Simulation summary

Within r2SCAN+rVV10, perovskite-type BaZrO3 with 2 Y on the Zr sublattice and 1 vacancy on the O sublattice per 8 formula units (lowest arrangement found, stress-free, space group Pmm2) (remark: not checked against measurements) is found to have a largest deviation of O from its ideal lattice site of 0.45 Å.